Calculated properties

## Tl$_{5}$Se$_{2}$I [I4/mcm, tetragonal]
DFT-PBE results
computed bandgap energy: 0.72 eV

## MgIn$_{2}$Cl$_{4}$ [Fd-3m, cubic]
DFT-r2SCAN results
computed bandgap energy: 2.16 eV

## Ba$_{16}$Re$_{6}$O$_{37}$ [C2/m, monoclinic]
DFT-r2SCAN results
computed bandgap energy: 1.69 eV

## LiBa$_{3}$N [P6$_{3}$/mmc, hexagonal]
r2SCAN+rVV10 results
computed bandgap energy: 0.00 eV